DFT results

When an Al atom (in C3H8AlO2; bonded to 2 O, and to 2 O of the surface) of the adsorbed product of the step O-AlMe(OiPr)* + H2O → O-Al(OH)(OiPr)* + CH4 (earlier: AlMe2(OiPr) monomer binds at O-H and loses Me as CH4) on La2O3(0001) (hexagonal, hydroxylated, 10.0 OH/nm²) (areal coverage of 0.83 per square nanometer) is calculated with r2SCAN ΔSCF on r2SCAN+rVV10 geometries (remark: not checked against measurements; one of several forms of this termination; the surface is metastable, as it has a lower form; the product may have lower forms), the initial-state part of the Al 2p3/2 shift (relative to Al bonded to O and 2 C in gaseous AlMe2(OiPr)) is -1.22 eV.